{"compound": "Sc5Al3N8", "space_group": "P2/m", "system": "Pm order with 46% unlike pairs", "method": "TPSS", "remark": "doubtful: it includes the strain energy of another functional's geometry", "total energy minus that of the Pm configuration in which 33% of pairs are unlike [meV per atom]": 6.444}
{"compound": "GaAl₃N₄", "space_group": "Cm, No. 8", "method": "GGA-PBEsol", "total energy minus that of the Pm configuration in which 33% of pairs are unlike [meV per atom]": 0.620}